DFT results

* Cu2GeO3(010) surface in #9: r2SCAN γ_surf 0.1 J m⁻²
* CuAl2Hf2N5(0001) surface in #166: r2SCAN (remark: may be polar) γ_surf 2.4 J m⁻²
* TaV2C2(0001) surface in #166: r2SCAN γ_surf 2.3 J m⁻²
* LaNiRu(110) surface in #74, non-spin-polarized: PBEsol (remark: perhaps lowered by a distortion) γ_surf 1.6 J m⁻²
* YSc2Ge6SbTe12(110) surface in #12: r2SCAN γ_surf 0.3 J m⁻²
* Ni5Ta11O32(113) surface in #65: r2SCAN (remark: perhaps lowered by a distortion) γ_surf 1.4 J m⁻²
* β′-MoO3(010) surface: r2SCAN γ_surf 0.3 J m⁻²
* WMo2C2O2(0001) surface in #166: r2SCAN γ_surf 0.0 J m⁻²
* W5O12F6(110) surface in #1: r²SCAN+rVV10 γ_surf 0.8 J m⁻²
* W3BeB3(114) surface in #63: r2SCAN γ_surf 2.7 J m⁻²
* Ni12Ir4Ge10BAs5(01-1) surface in #1, non-spin-polarized: r2SCAN γ_surf 1.2 J m⁻²
* BeWN2 in P63mc, (0001) surface: r²SCAN+rVV10 (remark: may be polar) γ_surf 2.7 J m⁻²